Calculated properties

Within r²SCAN-D4//ωB97X-D3(BJ), the gas-phase ion-pair dissociation e⁻ + TiCl2(NH2)2 → TiCl(NH2)2⁺ + Cl⁻ + e⁻ (remark: not checked against measurements) is found to have a thermochemical threshold Eth(0 K) of 7.92 eV.

Bis(cyclopentadienyl)ruthenium adsorbed on amorphous HfO2 with 6.7 OH per nm² (1.19 nm² cell, gas at 10 Pa) was studied in transition-state theory on HSE06-D3(BJ)//r²SCAN+rVV10 (remark: not checked against measurements; one patch of a glass that a learned potential made), where its log10(equilibrium coverage) of the molecularly adsorbed species at 250 °C, as a fraction of sites and with reactions neglected equals -1.2.

The band of the N-H stretch of hydrogen-bonded NH2 bonded to Hf and Si (one mode per cell) at the reacting site after the step N-HfCl3* + NH3 → N-HfCl2(NH2)* + HCl (earlier: HfCl4 binds at N-H and loses Cl as HCl) on β-Si3N4(0001) with surface densities of 6.0 nm⁻² for NH2 and 6.0 nm⁻² for NH (1.5 nm² supercell) was studied in GGA-PBEsol (remark: not checked against measurements; the product may have lower forms; rough, from few k-points), where its total in-plane IR intensity per cell (both components added) equals 450 km/mol.

The ligand transfer F* + BCl3 → Cl* + BFCl2, which hands Cl to a top Mg atom (originally bonded to 5 F) on MgF2(110) surface (surface unit cell of 1.58 nm²) was studied in r²SCAN+rVV10 (remark: not checked against measurements), where its pre-reaction adsorption energy, negative for a bound state equals -0.84 eV.

Within LDA on r²SCAN+rVV10 geometries, N_O at the 180° domain wall on (010) in polar orthorhombic Hf0.5Zr0.5O2 (space group Pca2_1) (tetragonal distortion pattern retained, polar layers in registry, alternating cation planes along [001], q = -1, defect at fractional coordinates (0.25, 0.75, 0.25) of the nonpolar parent, 3-coordinate O site, 53 Å² of wall per defect) (remark: not checked against measurements; the wall slides freely from some places; the wall is held partway through a step, so it depends on the defects' spacing; uncorrected for its images' field, which can attract the wall) is found to have a defect–wall interaction energy, with attraction counted as positive of 0.375 eV.

gaseous GeCl4(py) (name: tetrachloro(pyridine)germanium) was studied in ωB97M-V//ωB97X-D3(BJ), where its C 2p component of the MO emptied upon vertical ionization equals 90 %, its Cl 3p component of the MO emptied upon vertical ionization equals 7 % and its √⟨r²⟩ of the orbital emptied upon vertical ionization equals 2.0 Å.

the gas-phase reaction ZnF(OH) → ZnF + OH was studied in CCSD(T)//PBE0-D3(BJ) (remark: not checked against measurements), where its bond dissociation enthalpy, ΔH_298 equals 414.2 kJ/mol.

the 180° domain wall on (11-20) in wurtzite GaN (the armchair inversion boundary, at +4% biaxial strain across the polar axis) was studied in LDA on r²SCAN+rVV10 geometries (remark: not checked against measurements), where its domain wall energy density equals 311.5 mJ/m² and its domain-wall migration barrier per unit area equals 242.4 mJ/m².

the gas-phase reaction NbBr2 → NbBr + Br was studied in PBE0-D3(BJ) (remark: not checked against measurements), where its bond dissociation enthalpy, ΔH_298 equals 417.6 kJ/mol and its entropy of reaction, ΔS_rxn (T = 298 K, P = 1 bar) equals 117 J/(mol K).

Within r²SCAN, an O atom (bonded to 1 In, 1 Ga and 2 Zn; 2.58 Å from the defect) at an O vacancy holding one H (charge +1; as H on metal; the missing O was bonded to 3 In and 1 Zn; nearest metals In at 1.8 Å, In at 2.5 Å, In at 2.8 Å, In at 2.9 Å and Zn at 3.0 Å) in low-density a-InGaZnO4 model with ρ = 5.53 g·cm⁻³ (remark: such values missed their lab check; a learned potential made the glass) is found to have an oxygen-17 quadrupolar coupling C_Q of 4.04 MHz and a quadrupolar asymmetry of 0.55.

The reaction NH3(g) → N(surface) + 3/2 H2(g) on N-covered Mo(100) at a coverage of 2.5 N atoms/nm², starting from the clean surface (surface unit cell of 0.79 nm²) was studied in RPBE//r²SCAN+rVV10 (remark: r2SCAN+rVV10 missed its lab check; r2SCAN+rVV10's magnetism here may be an artefact), where its average reaction energy from zero to this coverage equals -1.24 eV.

Within r²SCAN+rVV10, a bilayer of GaSe-type Ga2SSe (Se-Ga-Ga-S from the bottom) on H-MoTe2 sliding from AbA BaaB to AbA CbbC stacking (registry given bottom first, anions in caps, strained to a shared lattice constant a) (remark: not checked against measurements; the shear stress is rough) is found to have a peak interlayer shear stress (out of AbA BaaB stacking) of 394 MPa.

the aqueous oxidation of the Si-Si bond of Si(AsH2)(SiH3)(OH)-SiH3 (a cluster model of silicon with arsenic) by HO2⁻ (1 M etchant, +3 explicit H2O, multi-step oxidation) was studied in ωB97M-V/SMD//B3LYP-D4 (remark: this method missed its lab check; the change with temperature is unreliable), where its largest free energy barrier at 80 °C measured from the reactants or any preceding minimum equals 31.7 kJ/mol and its base-10 logarithm of the per-bond Eyring rate in s⁻¹ at 80 °C and an etchant concentration of 1 mol L⁻¹ equals 8.2.

Within r²SCAN+rVV10, the etch step (*O)2SiF2 + CH3F(g) → (*O)SiF3 + *OCH3 (CH3F breaking the Si-O back bond; once the site has reacted with 1 HF) on a-SiO2 with 4.1 surface OH sites per nm² (at the silicon atom that originally has 1.57 and 1.58 Å Si-F bonds and 1.60 and 1.61 Å Si-O bonds, losing the 1.61 Å bond, 1.45 nm² per cell) (remark: one patch of a glass that a learned potential made; one site of one small amorphous model; the surface is metastable, as it has a lower form) is found to have a highest occupied orbital energy of the initial slab on the absolute vacuum scale of -8.03 eV, a position of the slab's lowest empty level prior to reaction, with the vacuum level set to zero of -1.70 eV and a Δμ⊥ per cell (initial surface → TS, outward positive) of 0.02 e Å.

Within rev-vdW-DF2, CHNCH(a) → CHNC(a) + H(a) on the Ir(111) facet (remark: this method missed its lab check) is found to have an energy barrier for the surface reaction from the adsorbed initial state of 0.66 eV.

An Au interstitial defect in Si (M_tot = 1 μ_B at q = 0, M_tot = 0 μ_B at q = -1, metastable state at q = 0) was studied in r²SCAN (remark: one charge is never the lowest (negative U); one vibration describes it poorly; such values missed their lab check), where its effective vibrational quantum ħΩ at charge 0 along the generalized coordinate Q between charge states 0 and -1 equals 16 meV and its effective vibrational quantum ħΩ at charge -1 along the generalized coordinate Q between charge states 0 and -1 equals 13 meV.

Within r²SCAN, an O atom (neighbours In at 2.02 Å (which has 5 O), In at 2.04 Å (5 O), In at 2.15 Å (4 O); 3.19 Å from the defect) at an O vacancy (charge 0; the missing O was bonded to 2 In and 1 Ga; nearest metals In at 1.7 Å, In at 1.8 Å, Ga at 2.2 Å, In at 3.6 Å and Zn at 3.8 Å) in amorphous phase of In-Ga-Zn-O with 10:1:1 cation stoichiometry (remark: not checked against measurements; a learned potential made the glass; it may ionize in a larger cell; with the core hole its sign may differ) is found to have a ΔEB(O 1s, initial state) with respect to the pristine-film O average of -0.46 eV and an initial-state chemical shift of the O 1s XPS binding energy from the same atom's defect-free value of -0.77 eV.

Within CCSD(T) with measured sublimation enthalpies and rev-vdW-DF2's formation energy of the solid, the reaction TiCpCl3(g) + 12 Al(CH3)2Cl(g) → Al3Ti(s) + 6 Al(CH3)Cl2(g) + 3 AlCl(g) + 5/2 C2H2(g) + 18 CH3(g) is found to have a ΔrH(298 K) of 40.30 eV.

Within r²SCAN+rVV10, a shorted capacitor of wurtzite Al0.67Sc0.33N (0001) between Pt(111) electrodes (8 cation planes thick, ordered alloy with zigzag chains of the rarer cation, fcc Pt strained to fit the film, abrupt single-domain model, with Si in place of all the outermost cations at its top interface, polarized away from the top interface, planes counted from the interface that the polarization points away from) (remark: not checked against measurements) is found to have an average cation Bader charge in cation layer 1 of 2.81 e, an average cation Bader charge in cation layer 2 of 2.24 e, an average cation Bader charge in cation layer 3 of 2.23 e, an average cation Bader charge in cation layer 4 of 2.23 e, an average cation Bader charge in cation layer 5 of 2.22 e and an average cation Bader charge in cation layer 6 of 2.23 e.

Within rev-vdW-DF2, cleavage of chlorine from surface-bound Si2Cl6, with SiCl2SiCl3 and Cl both staying adsorbed, on CoSi2(111) terminated by silicon (remark: not checked against measurements) is found to have a ΔE of reaction with adsorbates at infinite separation of -0.92 eV.

the aqueous conversion of HSO3⁻ (singlet, protonated at O) to HSO3⁻ (singlet, protonated at S) (ligand, in any protonation state: sulfite) was studied in LC-ωPBE-D3(BJ)/SMD//B3LYP-D4 with no outer waters (remark: not checked against measurements), where its ΔG° at 25 °C equals -19.4 kJ/mol.

Within optB88-vdW//rev-vdW-DF2, H* on Rh(111) with 10.2 pre-adsorbed H* per nm² (1.57 nm² surface supercell) (remark: the same calculation in rev-vdW-DF2 missed its lab check on clean surfaces) is found to have a formation energy w.r.t. H2 gas of -0.41 eV.

gaseous Mo(O)MeCl (name: chloro(methyl)oxomolybdenum) was studied in ωB97M-V//ωB97X-D3(BJ) (remark: the singlet is spin-contaminated, so the true gap is probably about twice this), where its S–T gap E_singlet − E_triplet (without ZPVE) equals 0.31 eV.

(O2)_i in amorphous In–Ga–Zn–O (In:Ga:Zn = 1:4:1) (at a site next to a void, relaxing in charge state 0 to triplet O2 with one O–Zn bond of 2.44 Å and the other O not bonded to any metal, Fermi level at the CBM, relative to O2 gas) was studied in HSE06 (relaxed in HSE06) (remark: a learned potential made the glass; not checked against measurements, and a related check on crystals missed; without dispersion; one site in one model), where its defect formation energy, q = 0 equals 1.61 eV, its defect formation energy, q = -1 equals 0.91 eV and its defect formation energy, q = -2 equals -0.36 eV.